Calculated properties

VCdTlBr6 in #5 by HSE => largest absolute integrated magnetization in any V atomic sphere 1.84 μB
BeLuKF6 in #11 by r²SCAN => energy above the convex hull 0.0 meV/atom, cohesive energy per atom 5.44 eV per atom, ρ 4.90 g/cm3